DFT results

- V3Co2Ir (No. 12): r²SCAN (remark: without LO-TO splitting) top optical phonon 280 cm⁻¹